| Formula | Symmetry | Functional | Bulk modulus B [GPa] |
|---|---|---|---|
| Au3Cu3Pd2 | P2/m, No. 10 | MACE-MPA-0 (machine-learned potential) | 139 |